Simulation summary

Calculations on beta-CuPd with DFT-HSE06 yield a DOS within ~0.4 eV of E_F of 0.381 states/eV per atom.
Calculations on Cu₂RuTi [F-43m, No. 216] with DFT-HSE06 yield a DOS within ~0.2 eV of E_F of 0.209 states/eV per atom and an average band velocity magnitude at E_F of 4.928 10⁵ m/s.
With DFT-PBEsol, we obtain for AsB₃PSb [P3m1, No. 156] a transverse sound velocity v_t of the polycrystalline aggregate of 4.788 km s⁻¹ and a Debye temperature from elastic constants of 646.2 K.
With DFT-HSE06, we obtain for Al₃InP₂Sb₂ [C2, No. 5] a calculated minimum vertical band gap of 1.885 eV and a m_h* (harmonic average over directions) of 0.262 m_e.